DFT results

compound & symmetry & method & static index of refraction (electronic only) & electronic part of the relative permittivity (εel) & n(589 nm) & long-wavelength Δn & refractive-index anisotropy at 589 nm & constringence \\
\hline
Rb3Li2UCl9 & P-3m1, trigonal & r2SCAN+U shifted to the HSE06 gap & 1.66 & 2.76 & 1.68 & 0.007 & 0.008 & 39 \\